Calculated properties

Within PET-MAD-S 1.6 (machine-learned potential), the Hf_Zr defect in ZrI2Cl (#40) (1 in 8) (remark: doubtful: it includes the strain energy of another functional's geometry) is found to have a ΔE_sub of 0.36 eV.

Zr2ZnN (11-20) (#166) (4.9 Å film) was studied in r2SCAN+SOC (remark: doubtful: it includes the strain energy of another functional's geometry), where its E_surf equals 1.87 J/m².

Within MACE-MPA-0+D3(BJ) (machine-learned potential), Sc4SbAs3O12 (#160) is found to have a Voigt–Reuss–Hill shear modulus of 35.64 GPa, a Young's modulus (Voigt–Reuss–Hill average) of 93.79 GPa, an elastic stiffness c11 of 182.5 GPa, an elastic stiffness c12 of 94.15 GPa, an elastic stiffness c13 of 46.56 GPa and an elastic stiffness c33 of 92.44 GPa.

Mg2TiAu3 (110) (#123) (8.9 Å film) was studied in DFT-PBEsol, where its E_surf equals 1.18 J/m².

Within r2SCAN-L, the B_Te defect in NaCl-type GaTe (6.25% B) is found to have an average DOS within approximately ±0.4 eV of the Fermi level of 0.353 states/eV per atom.

Within DFT-r2SCAN, the Ru_Y defect in YB6 (#221) (1 in 8) is found to have a ΔE_sub of 4.98 eV.

Within DFT (LDA), SrAu2AgZn2 (11-20) (#164) (6.7 Å film) (remark: doubtful: it includes the strain energy of another functional's geometry) is found to have an E_surf of 1.33 J/m².

Within rVV10, ordered Fe3Ga0.5Al0.5 (#123) is found to have an average DOS within approximately ±0.4 eV of the Fermi level of 0.727 states/eV per atom, a spin polarisation of the electronic states near the Fermi level of -17.45 % and a largest local magnetic moment (spin contribution) of 2.328 Bohr magnetons.

The Cd_In defect in InGaSe3 (#11) (1 in 8) was studied in SevenNet-0 (machine-learned potential) (remark: doubtful: it includes the strain energy of another functional's geometry), where its ΔE_sub equals 0.39 eV.

Ti2CuAl2 (Fmm2) was studied in DFT-r2SCAN, where its average DOS within approximately ±0.4 eV of the Fermi level equals 0.638 states/eV per atom.

The Sn_Si defect (next to 6 Ni and 2 Si) in PtNi3Si4 (#11) (1 in 16) was studied in vdW-DF-cx, where its average DOS within approximately ±0.4 eV of the Fermi level equals 0.301 states/eV per atom.

Within DFT (LDA), V5Au (#10) is found to have a theoretical bandgap energy of 0.00 eV.

Within DFT-PBEsol, Zr2Ti2C3 (C2/m) (remark: without LO-TO splitting) is found to have a highest-frequency Γ mode without LO–TO splitting of 646 1/cm.

A neutral P interstitial in In5Ga2P6As (R3m) (42-atom cell, from the pure elements) was studied in DFT-PBEsol, where its defect formation energy equals 2.24 eV.

Cd substituting for In in Zn2InPN4 (Pmn21) (1 in 4) was studied in DFT-PBEsol, where its ΔE_sub equals 1.78 eV.

Within r2SCAN+D3(BJ)-ATM, Ga3N2P (11-20) (#156) (6.8 Å film) is found to have an EA of 4.12 eV.

Within r2SCAN+SOC, the (101) surface of V4WRu (P4/mmm) (11.3 Å film) is found to have an average DOS within approximately ±0.2 eV of the Fermi level of 0.793 states/eV per atom.

Nb substituting for Hf (next to 4 C and 1 N) in Hf8C4N3 (C2/m) (1 in 16) was studied in DFT-PBEsol, where its average DOS within approximately ±0.4 eV of the Fermi level equals 0.243 states/eV per atom.

Within SG4, Mg2Pd3Sn (#12) is found to have an atomic volume of 16.2 Å3/atom.

Within rVV10, the P_S defect (site 1 of 2) in AsS (#19) (1 in 16) is found to have a ΔE_sub of 1.50 eV.

The I_Se defect (6-fold site) in CsGaSe2 (#5) (1 in 16) was studied in DFT-PBEsol, where its unit-cell edge length a equals 12.86 Å, its b equals 7.603 Å, its c equals 6.315 Å, its avg. dopant–NN distance (2 neighbors) equals 2.989 Å and its volumetric strain based on volume per atom equals 0.827 %.

Within r2SCAN+rVV10, HfZrGe2O8 (P-1) is found to have a theoretical bandgap energy of 3.22 eV.

Within MS-B86bl, MgYAl4 (100) (#71) (8.9 Å film) is found to have an average DOS within approximately ±0.2 eV of the Fermi level of 0.525 states/eV per atom.

La2BiS (11-20) (#166) (10.9 Å film) was studied in r2SCAN+SOC (remark: doubtful: it includes the strain energy of another functional's geometry), where its E_surf equals 0.88 J/m².

Within PBEsol+D3(BJ), HgZn4S3Te2 (#160) is found to have an atomic volume of 23.6 Å3/atom.

A thin (100)-oriented layer of PdPb2 (about 14 Å thick, with Sn for the outermost Pb) was studied in DFT-PBEsol (remark: doubtful), where its average DOS within approximately ±0.2 eV of the Fermi level equals 0.590 states/eV per atom.

Within DFT-HSE06, Sr2Ti3O8 (#12) is found to have a theoretical widest gap in the density of states around EF of 4.494 eV and a theoretical E_gap (HOMO-LUMO) of 4.494 eV.

Sn3SiC2 (P1) was studied in DFT-HSE06, where its theoretical bandgap energy equals 0.00 eV.

A thin (110)-oriented layer of LaSb (about 15 Å thick, with Gd for the outermost La) was studied in DFT-r2SCAN, where its average DOS within approximately ±0.2 eV of the Fermi level equals 0.398 states/eV per atom, its spin polarisation of the electronic states near the Fermi level equals 5.89 % and its largest local magnetic moment (spin contribution) equals 7.422 Bohr magnetons.

The Ca_Nb defect in CuAu-type NbIr (1 in 16) was studied in DFT-HSE06, where its average DOS within approximately ±0.4 eV of the Fermi level equals 0.671 states/eV per atom.

Within DFT-HSE06, Mn3Pt12Ga (#123) is found to have a largest local magnetic moment (spin contribution) of 4.354 Bohr magnetons.

Within DFT-PBEsol, CsAc2F7 (100) (#65) (3.9 Å film) is found to have an E_surf of 0.41 J/m².